Simulation summary

Task: estimate the r2SCAN ΔSCF on r2SCAN+rVV10 geometries result for a surface Mo atom (bonded to 10 Mo, and to C of the adsorbate; level with the adsorbate-free surface's top heavy atom) beside intact adsorbed HCOOH on clean Mo(110) surface (coverage 0.89 × 10¹⁴ cm⁻²).
Answer: Mo 3d5/2 core-level binding energy relative to E_F (calibrated against one experimental peak) 227.60 eV, Mo 3d5/2 chemical shift referenced to the substrate's own Mo 3d5/2 line -0.29 eV, initial-state contribution to the Mo 3d5/2 core-level shift relative to the substrate peak -0.18 eV and screening component of the substrate-referenced molybdenum 3d5/2 binding-energy shift -0.11 eV